Computed values

formula  system  method  remark  quadrupole coupling C_Q of ¹⁷O [MHz]
amorphous InGaZnO4 of low density (5.53 g/cm³)  O atom (bonded to 1 Ga and 2 Zn; 3.09 Å from the defect) at interstitial H (charge -1; as H on metal; nearest metals Ga at 1.7 Å, Zn at 1.8 Å, Zn at 2.1 Å, Zn at 3.3 Å and Ga at 3.7 Å)  HSE06 on r²SCAN geometries  such values missed their lab check; a learned potential made the glass; usually not the lowest form at this charge; includes a lasting rearrangement of the glass  4.95